DFT results

With DFT (r2SCAN), we obtain for a Si vacancy near the SiO$_2$/Si(111) interface (site coordinated to 4 Si in the Si layer, 7.8 Å from interface 2, Fermi level at the top of the Si valence band, with respect to elemental Si) (remark: one site in one model; not checked against measurements) a formation energy (charge +2) of 4.34 eV, a formation energy (charge +1) of 4.06 eV and a formation energy (charge -2) of 5.29 eV.
Calculations on the etch step CF3I(g) → CF3 (on 1 O) + I (on 1 Al), with the surface's O-Al and O-Al formed, and O-Al parted (CF3I breaking its C-I bond) on unpassivated surface of amorphous Al$_2$O$_3$ (simulation cell of 1.11 nm²) with HSE06-D3(BJ)//r2SCAN+rVV10 (remark: not checked against measurements; one patch of a glass that a learned potential made) yield an activation barrier (from the adsorbed state) of 1.52 eV, a transition-state energy (relative to the separated reactants) of 0.93 eV and a reverse barrier of 2.87 eV.
Calculations on H$_3$O⁺-assisted cleavage of the Ge–Si bond by HF in water for the GeH$_2$(SiH$_3$)-SiH$_3$ cluster model of SiGe (dissociative (D) path, 3 added explicit waters, 1 M preassembled etchant) with r2SCAN-D4/SMD//B3LYP-D4 (remark: this method missed its lab check) yield a Gibbs energy of the reactant complex relative to the separated reactants (25 °C) of 31.0 kJ/mol, a Gibbs energy of the first transition state relative to the separated reactants (Ge-Si breaks and 2 H transfers, 25 °C) of 178.3 kJ/mol, a Gibbs energy of the intermediate relative to the separated reactants (with the bond broken and nothing in its place, 25 °C) of 144.7 kJ/mol and a Gibbs energy of the product complex relative to the separated reactants (25 °C) of 25.7 kJ/mol.
With RPBE//r2SCAN+rVV10, we obtain for the removal of one surface atom as NbO(g) on initially bare NbN(100), after replacing 1.3 N per nm² by O (0.78 nm² cell) (remark: not checked against measurements; a rebuilt layer, which a real surface needn't reach; an upper bound) a removal energy (at the easiest site found, with any ligands taken from the surface) of 6.08 eV.
Calculations on a shorted capacitor of wurtzite Al0.67Sc0.33N (0001) between Pt(111) electrodes (8 cation planes thick, ordered alloy with zigzag chains of the rarer cation, fcc Pt strained to fit the film, abrupt single-domain model, with Sc in place of all the outermost cations at its top interface, polarized away from the top interface) with PBEsol on r2SCAN+rVV10 geometries (remark: not checked against measurements) yield a shift of the top interface's electron barrier from the stoichiometric interface's of 0.39 eV.
With r2SCAN+rVV10, we obtain for InMe3 adsorbed on fluorinated monoclinic ZrO2(001), with 7.5 bridging F per nm² (not dissociated, surface concentration 0.93E14 cm-2) a shortest bond from adsorbate C to surface Zr of 2.55 Å, a shortest bond from adsorbate In to surface O of 2.24 Å and a largest change in In-C bond length on adsorption of 0.168 Å.
Calculations on an O atom (bonded to 2 Ga and 1 Zn; 3.45 Å from the defect) at an O vacancy (charge +2; the missing O was bonded to 1 Ga and 2 Zn; nearest metals Ga at 1.9 Å, Zn at 2.6 Å, Zn at 3.0 Å, Ga at 3.0 Å and Zn at 3.6 Å) in a-Ga-Zn-O (cation ratio Ga:Zn = 1:2) with DFT (r2SCAN) (remark: such values missed their lab check; a learned potential made the glass) yield a quadrupole coupling C_Q of ¹⁷O of 4.44 MHz and a field-gradient asymmetry η of 0.46.
Calculations on the reaction Rh(cod)(Cp)* → Rh(cod)* + (Cp)* on Rh(211) (cod: 1,5-cyclooctadiene) with harmonic transition-state theory on rev-vdW-DF2 (remark: this method missed its lab check on barriers; an adsorbate's ring lies on the surface, and has nearly left its metal) yield a log10 of the forward rate constant in s⁻¹ (200 °C) of 10.9, a log10 of the forward rate constant in s⁻¹ (300 °C) of 11.3 and a log10 of the forward rate constant in s⁻¹ (400 °C) of 11.6.
With optB88-vdW//rev-vdW-DF2, we obtain for the reaction Al(iPr-amd)(CH3)2* → Al(iPr-amd)(CH3)* + CH3* on Al/Cu-terminated η2-CuAl(001) (axes b < c < a) (iPr-amd: N,N'-diisopropylacetamidinate) (remark: the same calculation in rev-vdW-DF2 missed its lab check) an activation barrier from the adsorbed reactant of 0.22 eV and an energy of the transition state relative to the gas-phase reactant of -1.28 eV.
With DD-RSH-CAM, we obtain for silver at the boron position in cubic BAs (remark: less sure for a partly filled d or f shell) a transition level above valence band (+1/0) of 0.42 eV, a transition level below conduction band (+1/0) of 1.37 eV, a transition level above valence band (0/-1) of 0.89 eV, a transition level below conduction band (0/-1) of 0.91 eV, a transition level above valence band (-1/-2) of 1.47 eV and a transition level below conduction band (-1/-2) of 0.32 eV.
Calculations on a complex of tellurium at the phosphorus position and the gallium vacancy in zinc-blende GaP (F-43m, No. 216) (charge +1, spin 3/2, about C3v symmetry, nucleus: Ga with 3 P at 2.34 to 2.35 Å and 1 Te at 2.68 Å, 4.58 Å from the atom with the most spin, mean of 3 alike) with hybrid DFT (HSE06) (remark: the ground state is unsure) yield a net spin on the atom (in its Voronoi cell) of 0.028 electrons, a net s spin on the atom (in its PAW sphere) of 0.001 electrons, a net p spin on the atom (in its PAW sphere) of 0.017 electrons and a net d spin on the atom (in its PAW sphere) of 0.003 electrons.
Calculations on a complex of carbon at the oxygen position and the potassium interstitial in α-quartz SiO$_2$ (charge 0, spin 1/2, about C1 symmetry, nucleus: O with 2 Si at 1.61 Å, 2.74 Å from the atom with the most spin) with r2SCAN on HSE06 geometries (remark: in a test radical the isotropic part was over 25% off the all-electron value) yield an isotropic ¹⁷O hyperfine coupling a of -6.23 MHz and an axial ¹⁷O hyperfine coupling b (A∥ = a + 2b) of -1.78 MHz.